Calculated properties

AlCl3 in No. 12, hole carriers | HSE06 + SOC | 600 K Seebeck coefficient when doped to 1e+18 carriers per cubic centimeter 769 uV/K | 600 K Seebeck coefficient when doped to 1e+19 carriers per cubic centimeter 571 uV/K | 600 K Seebeck coefficient when doped to 1e+20 carriers per cubic centimeter 376 uV/K | 600 K Seebeck coefficient when doped to 1e+21 carriers per cubic centimeter 199 uV/K
Cu6TaVS8 in P-4m2 | r2SCAN (remark: signs depend on the cell's orientation) | r51 Pockels coefficient 0.35 pm/V | r13 Pockels coefficient 0.33 pm/V